Computed values

A surface Hf atom (bonded to 6 O, and to C of the adsorbate; 0.9 Å below the adsorbate-free surface's top heavy atom; one of 2 alike) beside the adsorbed product of the step CCTBA → CO* + C11H10Co2O5* (CCTBA dissociates at its Co-C bond) on bare monoclinic-phase HfO₂ (1̄11) substrate (at a coverage of 0.76/nm²) was studied in PBEsol ΔSCF on r²SCAN+rVV10 geometries (remark: its lab check passed, but had no case like this; its calibration, in a metal, may not carry over; the product may have lower forms; less sure, as electrons probably drifted into a level that the hole pulls down; less sure for a transition metal in a compound), where its core-level Hf 4f7/2 binding energy (from the vacuum level of the adsorbate-free surface, calibrated to one measured line) equals 21.09 eV.